crystal & symmetry & system & theory & remark & result \\
\hline
GaP (gallium phosphide) & - & diffusion of interstitial Sb, -1 charge state & RPA+ on r²SCAN's orbitals & - & E$_{mig}$ for diffusion in three dimensions 1.71 eV \\
ordered crystalline IGZO & - & diffusion of interstitial N, -1 charge state & CCSD(T) embedded in RPA+ & this method missed its lab check & migration energy along the [0 1 0] direction 1.14 eV \\
3C-silicon carbide & - & diffusion of interstitial Ar, neutral & RPA+ on r²SCAN's orbitals & this method missed its lab check & E$_{mig}$ for diffusion in three dimensions 1.62 eV \\
tetragonal strontium titanate & - & diffusion of interstitial Al, +3 charge state & CCSD(T) embedded in RPA+ & this method missed its lab check & E$_{mig}$ for diffusion in three dimensions 0.32 eV \\
chalcopyrite copper aluminum diselenide & - & diffusion of interstitial Cu, ion charge: 1, path: the easiest & HSE06 on a learned potential's paths & - & migration barrier 0.13 eV \\
zincblende zinc sulfide & - & diffusion of interstitial As, -1 charge state & DFT (r2SCAN) & - & barrier to long-range migration in three dimensions 0.59 eV \\
rutile titanium dioxide & - & Ga–vacancy pair moving on the Ti sublattice, -5 charge state & DFT (r2SCAN) & The guest and the vacancy have formal charges of one sign, so they may repel, and be kept together only by the definition & migration barrier in the (0 0 1) plane 1.54 eV; energy at the top of the highest solute-atom jump 1.54 eV; upper bound on the 3D migration barrier 1.62 eV \\
Ba$_5$Sb$_3$F & #140 & diffusion of interstitial F, ion charge: -1, path: the easiest & r²SCAN+rVV10 on a learned potential's paths & - & migration barrier 0.72 eV \\
monoclinic hafnium oxide & - & diffusion of interstitial H, +1 charge state & hybrid DFT (HSE06) & - & migration barrier in the (1 0 0) plane 0.53 eV \\
BaIn$_2$P$_2$ & #11 & Ba vacancy hopping, ion charge: 2, path: the easiest & HSE06 on a learned potential's paths & - & migration barrier 1.17 eV \\
bixbyite yttrium oxide & - & diffusion of interstitial W, +2 charge state, unpaired electrons: 2 & DFT (r2SCAN) & - & barrier to long-range migration in three dimensions 2.31 eV \\
rhombohedral lithium tantalate & - & O vacancy hopping, +2 charge state & RPA+ on HSE06's orbitals & not checked against measurements & E$_m$ (third-shortest jump, 2.83 Å) 1.01 eV \\
bixbyite indium oxide & - & diffusion of interstitial Au, +3 charge state & CCSD(T) embedded in RPA+ & this method missed its lab check & E$_{mig}$ for diffusion in three dimensions 1.61 eV \\
wurtzite beryllium oxide & - & Ga–vacancy pair moving on the Be sublattice, -1 charge state & hybrid DFT (HSE06) & this method missed its lab check & migration barrier in the (0 0 1) plane 1.80 eV \\
Ru (ruthenium) & - & diffusion of interstitial F & DFT (r2SCAN) & - & migration energy along [0 0 1] 0.52 eV; upper bound on the 3D migration barrier 0.91 eV \\
YOF & - & B migration by the interstitial mechanism, rhombohedral, charge +3 & DFT (r2SCAN) & In r2SCAN a form with the displaced host atom further from the guest, or the host further rearranged, lies up to 0.2 eV below the lowest compact form; In r2SCAN the search met a form with two or more host atoms on other elements' sites, 1.2 eV under the path's top; this method missed its lab check & migration barrier in the (0 0 1) plane 1.03 eV \\
hexagonal boron nitride & - & diffusion of interstitial Zn, +2 charge state & CCSD(T) embedded in RPA+ & this method missed its lab check & migration barrier in the (0 0 1) plane 0.35 eV \\
GaAs (gallium arsenide) & - & diffusion of interstitial Co, +1 charge state, unpaired electrons: 2 & DFT (r2SCAN) & The search reached its limit of time before it had tried every likely hop, so a lower path is likelier than usual & barrier to long-range migration in three dimensions 0.54 eV \\
BAs & F-43m & Zr migration by the interstitial mechanism, zinc-blende, charge 0 & DFT (r2SCAN) & - & barrier to long-range migration in three dimensions 2.27 eV \\
β-gallium oxide & - & diffusion of interstitial P, +3 charge state & hybrid DFT (HSE06) & - & migration energy along [0 1 0] 2.11 eV \\
ZnO (zinc oxide) & - & F–vacancy pair moving on the O sublattice, +3 charge state & RPA+ on HSE06's orbitals & The guest and the vacancy have formal charges of one sign, so they may repel, and be kept together only by the definition; The lowest form's or the saddle's largest moves, in the smaller cell and then in HSE06, add up to over 0.8 Å, so HSE06's value is less sure; this method missed its lab check & migration barrier in the (0 0 1) plane 1.40 eV \\
rocksalt sodium bromide & - & Br vacancy hopping, +1 charge state & DFT (r2SCAN) & - & migration barrier for the shortest hop (4.21 Å) 0.78 eV \\
GeO2 & P3121 & Li migration by the interstitial mechanism, α-quartz, charge +1 & DFT (r2SCAN) & - & migration energy along [0 0 1] 0.18 eV; upper bound on the 3D migration barrier 1.04 eV \\
fluorite-type calcium fluoride & - & diffusion of interstitial Cu, +1 charge state & DFT (r2SCAN) & - & barrier to long-range migration in three dimensions 1.43 eV \\
WC-type NbN & P-6m2 & N migration by the vacancy mechanism, path: the easiest & r²SCAN on a learned potential's paths & - & migration barrier 3.74 eV \\
Cu2O & Pn-3m & N migration by the interstitial mechanism, cuprite, charge -1 & hybrid DFT (HSE06) & At the lowest form the closed shell isn't the lowest electronic state; In HSE06 the form with 2 unpaired electrons is 0.26 eV lower, and its own barrier is 1.32 eV & barrier to long-range migration in three dimensions 1.17 eV \\
tetragonal tin monoxide & - & diffusion of interstitial C, -2 charge state & hybrid DFT (HSE06) & In r2SCAN a form with the displaced host atom further from the guest, or the host further rearranged, lies up to 0.8 eV below the lowest compact form; this method missed its lab check & migration barrier in the (0 0 1) plane 1.45 eV \\
chalcopyrite zinc germanium phosphide & - & Zn vacancy hopping, ion charge: 2, path: the easiest & HSE06 on a learned potential's paths & - & migration barrier 1.46 eV \\
zircon-type ZrSiO$_4$ & - & diffusion of interstitial C, +4 charge state & RPA+ on r²SCAN's orbitals & this method missed its lab check & migration energy along the [0 0 1] direction 2.22 eV \\
ZnSe (zinc selenide) & - & diffusion of interstitial Cu, +1 charge state & DFT (r2SCAN) & - & barrier to long-range migration in three dimensions 0.29 eV \\
bcc tantalum & - & Ti–vacancy pair moving on the Ta sublattice & DFT (r2SCAN) & - & barrier to long-range migration in three dimensions 0.84 eV; energy at the top of the highest solute-atom jump 0.59 eV; diffusion activation energy 3.71 eV; formation energy ΔE$_f$ per vacancy 3.05 eV; binding energy of the solute-vacancy pair (positive when bound) 0.17 eV \\
Si (silicon) & - & Se–vacancy pair moving on the Si sublattice, neutral, unpaired electrons: 2 & hybrid DFT (HSE06) & If the spin changes on the way, to 0 unpaired electrons, the barrier in r2SCAN could be as low as 2.00 eV; If the spin changes on the way, to 0 unpaired electrons, the barrier in HSE06 could be as low as 2.01 eV & barrier to long-range migration in three dimensions 2.23 eV; energy at the top of the highest solute-atom jump 1.24 eV \\